DFT results

compound & method & interface energy per unit area [J/m^2] \\
\hline
Li on a GaAs(100) substrate & r²SCAN & -2.30 \\